At the PBEsol ΔSCF on r2SCAN+rVV10 geometries level, an I atom (bonded to 3 Ru of the surface) of reacted EtI (split into C2H5 (on Ru) and I (on Ru)) on uncovered (0001) face of ruthenium (0.99 nm⁻² coverage) (remark: not checked against measurements; other products may be lower) shows a core-level I 3d5/2 binding-energy shift (relative to I bonded to C in gaseous EtI, after adding the adsorbate-free surface's work function) of -1.19 eV.